Computed values

Crystal, Symmetry, Case, Functional, Result
IrPtGe6S2, "P-1, triclinic", 193Ir Mössbauer resonance, r2SCAN, δ(Ir) relative to metallic Ir 0.07 mm/s
Ta2IrB2, "Immm, orthorhombic", 193Ir Mössbauer resonance, r2SCAN, δ(Ir) relative to metallic Ir 0.89 mm/s
MoMnIr2, "P4/mmm, tetragonal", 193Ir Mössbauer resonance, r2SCAN, δ(Ir) relative to metallic Ir 0.98 mm/s
Co2RuIr, I-4m2, 193Ir Mössbauer spectrum, r2SCAN, δ(Ir) relative to metallic Ir 1.03 mm/s
BaSr2Ir, Cm, 193Ir Mössbauer spectrum, r2SCAN+rVV10, δ(Ir) relative to metallic Ir 3.01 mm/s
Zr2MoIr, "Fm-3m, cubic", 193Ir Mössbauer resonance, r2SCAN, δ(Ir) relative to metallic Ir 1.44 mm/s; Ir quadrupole splitting 0.00 mm/s
CaTi2Ir2, "I4/mmm, tetragonal", 193Ir Mössbauer resonance, r2SCAN, δ(Ir) relative to metallic Ir 2.95 mm/s
Ir2NiGa, "Fm-3m, cubic", 193Ir Mössbauer resonance, r2SCAN, δ(Ir) relative to metallic Ir -0.86 mm/s; Ir quadrupole splitting 0.00 mm/s
Gd6IrI10, "P-1, triclinic", 193Ir Mössbauer resonance, r2SCAN+rVV10, δ(Ir) relative to metallic Ir 3.48 mm/s
Ca2IrPt3Si4, P-4m2, 193Ir Mössbauer spectrum, r2SCAN, δ(Ir) relative to metallic Ir -0.23 mm/s
Hf4IrAg, "P4/mmm, tetragonal", 193Ir Mössbauer resonance, r2SCAN, δ(Ir) relative to metallic Ir 1.34 mm/s
Sr2Ir2Al, "Immm, orthorhombic", 193Ir Mössbauer resonance, r2SCAN, δ(Ir) relative to metallic Ir 1.42 mm/s